Simulation summary

## HfTiSi4 (space group P21/m), Hf(Ti)⁰ defect, pure-element reservoirs, 24-atom supercell
WC results
remark: doubtful: it includes the strain energy of another functional's geometry
formation enthalpy: 0.05 eV

## bcc Sr, Cs(Sr) defect, 3.12% Cs doping
PBE results
remark: doubtful: the average over energy may be far from the value at the Fermi level itself, and can even change the other way
electronic DOS in a window of about ±0.4 eV centered on the Fermi energy: 1.058 states/eV per atom

## Sc4InN5 (space group I4/mmm), (110) face, 9.1 Å thick film
PBE results
γ_surf: 1.03 J/m2

## AgCuNiSn, (110)-oriented film, approx. thickness 9 Å, Au instead of the outermost Sn
r²SCAN+SOC results
electronic DOS in a window of about ±0.2 eV centered on the Fermi energy: 0.459 states/eV per atom

## Ga10AlInP10As2 (space group P1), Ge(P) defect (site 9 of 10), 1 out of 10
PBE+D3 results
remark: doubtful: it includes the strain energy of another functional's geometry
substitution energy: 1.23 eV

## InGaAl2N4 (space group R3m), Zn(In) defect, 1 out of 4
PBE results
a: 3.215 Å
c lattice constant: 32.04 Å
average distance from the dopant site to its 4 nearest neighbors: 2.019 Å
change in average atomic volume: -2.119 %

## HfTi2N3 (space group I4/mmm), (110) face, 8.7 Å thick film
PBE results
work function: 2.46 eV

## WZr3S2Se6 (space group P3m1)
LDA results
electronic DOS in a window of about ±0.4 eV centered on the Fermi energy: 0.277 states/eV per atom

## SnPtS2Se2 (space group P3m1), Sb(Sn) defect, 1 out of 4
MACE-MPA-0+D3(BJ) (machine-learned potential) results
substitution energy: 0.81 eV

## B1 NaBr
PET-MAD-S 1.6 (machine-learned potential) results
ΔEf: -1.91 eV per atom
experiment: formation enthalpy = -361 kJ/mol (cubic, 298 K)

## K4Cl3Br (space group R-3m), Ca(K) defect (next to 6 Cl), biaxial ε∥ = +1% in (0001) ({111} in cubic indices), 1/16 substitution
PET-MAD-S 1.6 (machine-learned potential) results
substitution energy: -0.23 eV

## zinc-blende ZnS (space group F-43m)
PBEsol results
average ε∞: 6.068
n_avg (long-wavelength limit, mean over directions): 2.463
refractive index difference ne − no: 0.000
experiment: electronic permittivity = 5.1 (cubic, 298 K), refractive index = 2.37 (zincblende, average index); ZnS (wurtzite, P63mc): size of the birefringence = 0.004 (single crystal, at 1400 nm)

## LiC6 (space group P6/mmm), (10-10) face, 14.9 Å thick film
PBEsol results
work function: 5.55 eV

## WMoTe4 (space group C2/m)
GLLB-SC results
remark: doubtful
average electron effective mass: 0.43 m_e

## ZnSnBr6 (space group R3)
PBE+D3 results
remark: doubtful
hole eff. mass (directional harmonic avg.): 1.239 m_e

## Y4Hf3ZrO14 (space group R-3m)
HSE06@PBE results
computed bandgap energy: 4.86 eV